First-principles data

Crystal	System	Theory	Remark	Result
the product complex of the gas-phase protolysis V(N(CH3)2)4 + HCOOH → V(N(CH3)2)3(HCOO) + HN(CH3)2	doublet	PW6B95-D3(BJ)//ωB97X-D3(BJ)	not checked against measurements	298 K enthalpy referenced to the isolated reactants -104.4 kJ mol⁻¹
Cd adatom on a free-standing 1H-MoSe₂ monolayer with two neighbouring V_Se2 column vacancies, top and bottom Se missing in each	-	r2SCAN+rVV10	not checked against measurements	cross-layer diffusion barrier starting at the landing site 0.95 eV